At the HSE level, a Ba_W center in tungstic oxide [P21/c, no. 14] shows a nearest-neighbor Ba-O distance (charge state 0) of 2.42 Å, an off-center distance of the Ba dopant, charge state 0 of 0.98 Å, a nearest-neighbor Ba-O distance (charge state -2) of 2.41 Å, an off-center distance of the Ba dopant, charge state -2 of 0.63 Å, a nearest-neighbor Ba-O distance (charge state -4) of 2.35 Å and an off-center distance of the Ba dopant, charge state -4 of 0.52 Å. According to r²SCAN, a Ba_Sn center in inverse spinel dizinc stannate [P4122, no. 91] has a nearest-neighbor Ba-O distance (charge state -2) of 2.42 Å and an off-center distance of the Ba dopant, charge state -2 of 0.43 Å. At the r²SCAN level, Ba on Al's site in YAG (Y3Al5O12) [Ia-3d] (on the 24d site with 4 O neighbours at a mean 1.77 Å) (remark: this charge state isn't settled) shows a nearest-neighbor Ba-O distance (charge state +3) of 2.33 Å, an off-center distance of the Ba dopant, charge state +3 of 0.58 Å, a nearest-neighbor Ba-O distance (charge state +1) of 2.33 Å, an off-center distance of the Ba dopant, charge state +1 of 0.71 Å, a nearest-neighbor Ba-O distance (charge state 0) of 2.28 Å and an off-center distance of the Ba dopant, charge state 0 of 0.32 Å. According to DD-RSH-CAM, Ba on Hf's site in HfZrO4 [Cmmm] (remark: this charge state isn't settled) has a nearest-neighbor Ba-O distance (charge state -2) of 2.40 Å and an off-center distance of the Ba dopant, charge state -2 of 0.31 Å. At the HSE level, Ba on Dy's site in Dy2O3 [Ia-3] (on the 8a site with 6 O neighbours at a mean 2.28 Å) shows a nearest-neighbor Ba-O distance (charge state +1) of 2.54 Å, an off-center distance of the Ba dopant, charge state +1 of 0.16 Å, a nearest-neighbor Ba-O distance (charge state -1) of 2.53 Å and an off-center distance of the Ba dopant, charge state -1 of 0.01 Å.